Calculated properties

Crystal & Space group & Case & Method & Free-carrier plasma energy [eV] \\
\hline
rhombohedral Al7 Au3 Ho1 & R$\bar{3}$c & - & r2SCAN, from the optical spectrum & 3.65 \\
Ca2Pd2Bi & Fdd2 & - & r2SCAN, from the optical spectrum & 2.59 \\
La2Rh2Sn & P4/mbm & - & r2SCAN, from the optical spectrum & 3.47 \\
rhombohedral C3 O1 S4 Sc8 & R$\bar{3}$m & wavelength: 633, thickness: 10 & PBEsol, from the optical spectrum & 3.84 \\
tetragonal Sb1 Se3 Y4 & I4/mmm & wavelength: 633, thickness: 10 & PBEsol, from the optical spectrum & 5.17 \\
triclinic Fe13 Pb2 & P$\bar{1}$ & - & r2SCAN, from the optical spectrum & 4.30 \\
rhombohedral Bi1 Te3 Y4 & R$\bar{3}$m & - & r2SCAN+D4, from the optical spectrum & 4.47 \\
rhombohedral Sb1 Sn5 Te4 & R$\bar{3}$m & - & r2SCAN+rVV10, from the optical spectrum & 3.65 \\
hexagonal Ba4 Ga5 Zn3 & P$\bar{6}$m2 & - & r2SCAN, from the optical spectrum & 3.08 \\
orthorhombic ordered Hf$_{0.25}$Ti$_{0.75}$C & Cmmm & - & r2SCAN, from the optical spectrum & 3.71 \\
orthorhombic B3 Co2 Ta1 & Pnma & - & r2SCAN, from the optical spectrum & 2.40 \\
hexagonal Ca5 Cu1 Pb3 & P6$_{3}$/mcm & - & r2SCAN, from the optical spectrum & 2.32 \\
monoclinic Pr3 Sb1 Te2 & C2/m & - & r2SCAN+rVV10, from the optical spectrum & 4.27 \\
hexagonal La1 Sn1 Zn1 & P6$_{3}$/mmc & - & r2SCAN, from the optical spectrum & 1.55 \\
sudburyite (PdSb) & - & wavelength: 633, thickness: 10 & PBEsol, from the optical spectrum & 6.77 \\
Sc8CoCu2 & C2/m & - & r2SCAN, from the optical spectrum & 1.49 \\
monoclinic Ge1 La4 Sb1 Te2 & P2/m & - & r2SCAN, from the optical spectrum & 3.00 \\
Ag2CdIn & Pmm2 & - & r2SCAN, from the optical spectrum & 7.88 \\
orthorhombic Au4 In1 Sb3 & Cmmm & - & r2SCAN+rVV10, from the optical spectrum & 7.95 \\
BaGe & Cmcm & - & r2SCAN, from the optical spectrum & 1.84 \\
orthorhombic Hg1 Li1 Mg3 & Cmcm & - & r2SCAN, from the optical spectrum & 5.76 \\
tetragonal Cu2 Sn2 Th1 & P4/nmm & - & r2SCAN, from the optical spectrum & 3.12 \\
BaPdGe2 & Cmcm & - & r2SCAN, from the optical spectrum & 4.37 \\
orthorhombic Ge1 La1 Sb1 & Cmcm & - & r2SCAN, from the optical spectrum & 4.55 \\
orthorhombic B1 Mo1 Nb1 & Cmcm & - & r2SCAN, from the optical spectrum & 4.55 \\
orthorhombic B1 Co1 Mo1 & Pnma & - & r2SCAN, from the optical spectrum & 2.02 \\
Er2Rh12Ge7 & P-6 & - & r2SCAN, from the optical spectrum & 2.08 \\
orthorhombic MnCoGe & - & - & r2SCAN, from the optical spectrum & 2.93 \\
hexagonal Ru3 Ta1 & P$\bar{6}$m2 & - & r2SCAN, from the optical spectrum & 6.19 \\
tetragonal Ga16 Pd3 Y4 & P4/mmm & - & r2SCAN, from the optical spectrum & 3.69 \\
orthorhombic P2 Sc3 Te1 & Immm & - & r2SCAN, from the optical spectrum & 3.79 \\
Zr2RhCu & P21/m & - & r2SCAN, from the optical spectrum & 3.03 \\